DFT results

| Crystal | Symmetry | Method | Result |
|---|---|---|---|
| lithium manganese uranium sulfide (Li<sub>3</sub>MnU<sub>3</sub>S<sub>8</sub>) | No. 166 | r2SCAN | formation energy from the elements -1.63 eV atom⁻¹ |
| scandium zirconium nitride (Sc<sub>8</sub>ZrN<sub>6</sub>) | No. 148 | r2SCAN | avg. Bader charge (Sc) 1.50 e; avg. Bader charge (Zr) 1.97 e; avg. Bader charge (N) -2.00 e |
| Sn<sub>6</sub>TeSe<sub>5</sub> | No. 12 | r2SCAN+rVV10 | solar absorptance of an opaque sample 39 %; light transmittance τ<sub>v</sub> of a 10 nm layer 9 %; spectral width of the hyperbolic regime 0.00 eV; mean imaginary part of the interband dielectric function from 800 to 2500 nm 25 |
| rubidium calcium zirconium fluoride (RbCaZrF<sub>7</sub>) | No. 63 | HSE06 | computed bandgap energy 8.45 eV |
| lithium beryllium oxide (Li<sub>2</sub>Be<sub>2</sub>O<sub>3</sub>) | No. 15 | r2SCAN | average Bader volume per Li atom 2.8 Å3; average Bader volume per Be atom 1.4 Å3; average Bader volume per O atom 14.1 Å3 |
| ZrCr<sub>2</sub>CP | No. 63 | r2SCAN | spontaneous magnetization 0.13 T; P(E<sub>F</sub>) -5 % |
| intermetallic VGaAl<sub>2</sub> | No. 119 | r2SCAN | (ρλ)_max (worst transport axis) 155 ×10⁻¹⁶ Ω m² |
| CH<sub>3</sub>O<sub>3</sub> | No. 14 | r2SCAN+rVV10 shifted to the HSE06 gap | direct absorption onset at α = 1 μm⁻¹ 5.25 eV; computed offset of the absorption onset above the band gap 0.09 eV; direct absorption onset at α = 10 μm⁻¹ 6.66 eV; direct optical absorption coefficient α at λ = 589 nm 0.00 per μm; limiting efficiency of a 0.5-micrometre-thick solar cell based on the direct absorption spectrum 0.0 % |
| C7H16NPSi | P21/m | r2SCAN+rVV10 shifted to the HSE06 gap | index of refraction along b at a wavelength of 589 nm 1.61; n(589 nm) at 31° from c 1.63; 589 nm refractive index along an indicatrix axis inclined at 53° to a 1.95 |
| titanium niobium silicide (Ti<sub>2</sub>NbSi<sub>2</sub>) | No. 127 | r2SCAN | imaginary part of the interband dielectric function at 0.5 eV 58; imaginary part of the interband dielectric function at 0.75 eV 37; imaginary part of the interband dielectric function at 1 eV 36; imaginary part of the interband dielectric function at 1.25 eV 30; imaginary part of the interband dielectric function at 1.5 eV 24; imaginary part of the interband dielectric function at 2 eV 19 |
| La2IrGe3 | Pmm2 | r2SCAN | closest Ir–Ge contact distance 2.44 Å; closest Ge–Ge contact distance 2.51 Å; closest La–Ir contact distance 3.12 Å; closest La–Ge contact distance 3.20 Å |
| gold rhodium telluride (AuRhTe<sub>4</sub>) | No. 10 | r2SCAN+rVV10 | elastic tensor component C<sub>44</sub> 36.6 GPa; elastic tensor component C<sub>55</sub> 25.9 GPa; elastic tensor component C<sub>66</sub> 37.0 GPa; elastic tensor component C<sub>15</sub> -2.8 GPa; elastic tensor component C<sub>25</sub> 17.9 GPa; elastic tensor component C<sub>35</sub> 0.4 GPa |